Calculations on Al$_{2}$Cu$_{3}$Zn$_{3}$Ca$_{4}$ (Pm) with DFT (r2SCAN) (remark: doubtful) yield an E$_{mix}$ (ref. Ca$_{2}$Zn$_{3}$Al and Ca$_{2}$Cu$_{3}$Al, both P63/mmc) of -0.596 meV/atom.